r2SCAN predicts that ordered Hf0.5Zr0.5PtGe (P-4m2, tetragonal) (remark: doubtful: it includes the strain energy of another functional's geometry) has an energy of mixing from ZrPtGe and HfPtGe in the F-43m structure of -0.305 meV/atom.
r2SCAN gives ordered Hf0.25Zr0.75PtGe (P-43m, cubic) (remark: doubtful: it includes the strain energy of another functional's geometry) an energy of mixing from ZrPtGe and HfPtGe in the F-43m structure of -0.262 meV/atom.